Calculated properties

Calculations on Mn<sub>3</sub>Os [Immm] with r²SCAN yield a volume of 13.8 Å³ per atom.
With GGA-PBE, we obtain for silver thioarsenite [R3c] a density of 5.14 g/cm³, an energy above competing phases of -5 meV/atom and a cohesive energy of 2.93 eV/atom. In experiments on it, the density is 5.63 g/cm³ (proustite, single crystal).
With r²SCAN+rVV10, we obtain for CsNb6I11 [P6322] (remark: the magnetic order is undecided) a net magnetic moment of 0.00 μB per atom.
With HSE06, we obtain for TlLuF6 [Amm2] a computed least direct gap of 4.17 eV.